{"formula": "Pd₃K₂Se₄", "sg": "Fmmm", "case": "(110) facet, 8.2 Å thick", "xc": "DFT-PBEsol", "surface energy γ [J/m²]": 0.8}
{"formula": "InAuRh₂", "sg": "P4/mmm", "xc": "DFT (LDA)", "D(E) averaged from about 0.4 eV below to about 0.4 eV above EF [states/eV per atom]": 0.876}
{"formula": "Ti₂HfSiO₈", "sg": "Cmm2", "case": "(010) facet, 9.7 Å thick", "xc": "rMS-RPBEl", "remark": "doubtful: it includes the strain energy of another functional's geometry", "surface energy γ [J/m²]": 0.8}
{"formula": "SrCaAg", "sg": "I4mm", "case": "(110) surface, 10.7 Å film", "xc": "DFT-r2SCAN", "vacuum work function [eV]": 2.7}
{"formula": "VRb₂F₂Cl₄", "sg": "C2/m", "case": "Cl-site S (site 1 of 2), substitution level 1/16", "xc": "DFT-r2SCAN", "net spin magnetic moment per cell [μ_B]": 3, "largest atomic spin magnetic moment [μ_B]": 0.799}
{"formula": "In4AlN2As3", "sg": "R3m", "case": "(11-20) surface, 5.9 Å film", "xc": "BLYP", "remark": "doubtful: it includes the strain energy of another functional's geometry", "surface energy γ [J/m²]": 0.3}
{"formula": "In₃Zn₈Ca₃", "sg": "C2/m", "case": "In-site Si (8-fold site), substitution level 1/6", "xc": "r2SCAN+D3(BJ)", "substitutional energy [eV]": 0.5}
{"formula": "InZnRhSr", "sg": "R3m", "xc": "DFT-HSE06", "remark": "doubtful: the average over energy may be far from the value at the Fermi level itself, and can even change the other way", "D(E) averaged from about 0.4 eV below to about 0.4 eV above EF [states/eV per atom]": 0.443}
{"formula": "Al₁₀Nb₃Ti₃", "sg": "Cmmm", "xc": "DFT-HSE06", "D(E) averaged from about 0.4 eV below to about 0.4 eV above EF [states/eV per atom]": 0.363}
{"formula": "CuY₃O₆", "sg": "P1̄", "xc": "HISS", "theoretical minimum direct band gap [eV]": 3.212}
{"formula": "AlNi₂Nb", "sg": "P6₃/mmc", "case": "neutral antisite Ni on the Nb sublattice, 32-site supercell", "xc": "DFT-r2SCAN", "average nearest-neighbor outward relaxation at the defect site [Å]": 0.032, "max. displacement of host atoms [Å]": 0.140}
{"formula": "Y₈As₃Te₄Se", "sg": "R3̄m", "case": "neutral As vacancy defect, 32-site supercell", "xc": "r2SCAN-L", "D(E) averaged from about 0.4 eV below to about 0.4 eV above EF [states/eV per atom]": 0.457}